DFT results

compound & symmetry & system & functional & remark & result \\
\hline
Na8SbSe7 & P-6m2 & close pair & DFT (PBEsol) & doubtful & interaction energy of the pair (negative for attraction) -0.070 eV \\
BaCaCoWO6 & F-43m & - & WC & - & formation energy -2.3 eV/atom \\